With RPBE, we obtain for Bi substituting for Te (site 1 of 3) in a sheet of Sb4S3Te3 (1 in 6) (remark: doubtful: it includes the strain energy of another functional's geometry) a substitution energy of 1.3 eV.